{"compound": "wurtzite-derived Zn₂PN₃", "system": "+1% axial strain in the [100] direction", "method": "PET-OMat-S (machine-learned potential)", "energy relative to the unstrained cell [meV/atom]": 0.816, "uniaxial stress, positive in tension [GPa]": 2.435}
{"compound": "CaCdAl8O14", "space_group": "C2", "system": "+0.75% uniaxial strain along [010]", "method": "PET-OMat-S (machine-learned potential)", "energy relative to the unstrained cell [meV/atom]": 0.361, "uniaxial stress, positive in tension [GPa]": 1.223}
{"compound": "Cs4TlCl5", "space_group": "I4", "system": "+2.4% uniaxial strain along [100], other dimensions held", "method": "r²SCAN", "energy relative to the unstrained cell [meV/atom]": 2.025, "uniaxial stress, positive in tension [GPa]": 0.630}
{"compound": "Al3P2As", "space_group": "I-4m2", "system": "+2% biaxial strain in the (001) plane", "method": "PBEsol", "energy relative to the unstrained cell [meV/atom]": 6.069, "mean in-plane stress, positive in tension [GPa]": 2.257}
{"compound": "Ag1 In2 P1 Se2", "space_group": "I4̄m2, #119", "system": "+0.5% (001) biaxial strain", "method": "PET-MAD-S 1.6 (machine-learned potential)", "energy relative to the unstrained cell [meV/atom]": 0.225, "mean in-plane stress, positive in tension [GPa]": 0.263}
{"compound": "Ag1 As1 Cs2", "space_group": "Cmcm, #63", "system": "+3% (001) biaxial strain", "method": "r²SCAN", "energy relative to the unstrained cell [meV/atom]": 6.107, "mean in-plane stress, positive in tension [GPa]": 0.831}
{"compound": "Al2 Ru1", "space_group": "Fddd, #70", "system": "-1% (100) biaxial strain", "method": "rev-vdW-DF2", "energy relative to the unstrained cell [meV/atom]": 3.367, "mean in-plane stress, positive in tension [GPa]": -3.938}
{"compound": "As2 Hg3 In3 P1 Se3", "space_group": "Cm, #8", "system": "+3% (010) biaxial strain", "method": "AM05", "energy relative to the unstrained cell [meV/atom]": 15.14, "mean in-plane stress, positive in tension [GPa]": 2.756}
{"compound": "Al1 Ca1 Ga1 S2 Se2", "space_group": "P2₁, #4", "system": "-1.6% (010) biaxial strain", "method": "r2SCAN+D3(BJ)-ATM", "energy relative to the unstrained cell [meV/atom]": 4.662, "mean in-plane stress, positive in tension [GPa]": -1.968}
{"compound": "As1 Cu1 O4 Pb1", "space_group": "P1̄, #2", "system": "-1.5% (001) biaxial strain", "method": "PET-OMat-S (machine-learned potential)", "energy relative to the unstrained cell [meV/atom]": 1.688, "mean in-plane stress, positive in tension [GPa]": -1.076}
{"compound": "zinc telluride", "space_group": "P6₄22, #181", "system": "-2.4% (112̄0) biaxial strain", "method": "BEEF-vdW", "energy relative to the unstrained cell [meV/atom]": 9.144, "mean in-plane stress, positive in tension [GPa]": -2.207}
{"compound": "Ba2Sb", "space_group": "I4/mmm", "system": "-1.5% uniaxial strain along [110]", "method": "r²SCAN", "energy relative to the unstrained cell [meV/atom]": 1.262, "uniaxial stress, positive in tension [GPa]": -0.641}
{"compound": "Bi1 Ca2 O1 Sb1 Sr2", "space_group": "I4mm, #107", "system": "+2% strain along [001], no Poisson relaxation", "method": "PBEsol", "energy relative to the unstrained cell [meV/atom]": 2.560, "uniaxial stress, positive in tension [GPa]": 1.429}
{"compound": "rock-salt scandium monoselenide", "space_group": "Fm3̄m, #225", "system": "+2% (001) biaxial strain", "method": "MACE-MPA-0 (machine-learned potential)", "energy relative to the unstrained cell [meV/atom]": 9.144, "mean in-plane stress, positive in tension [GPa]": 3.376}
{"compound": "Si2 Sn1", "space_group": "I4̄m2, #119", "system": "-2% (001) biaxial strain", "method": "r²SCAN", "energy relative to the unstrained cell [meV/atom]": 8.394, "mean in-plane stress, positive in tension [GPa]": -2.805}
{"compound": "ordered Sn₀.₅Ge₀.₂₅Si₀.₂₅", "space_group": "C2, #5", "system": "+2.4% axial strain in the [100] direction", "method": "LAK", "energy relative to the unstrained cell [meV/atom]": 4.903, "uniaxial stress, positive in tension [GPa]": 2.202}